Task: estimate the HSE result for C8H6Br2Cu2N4 (space group P21/c, monoclinic).
Answer: calculated least direct gap 1.79 eV and calculated band gap with spin-orbit coupling 1.67 eV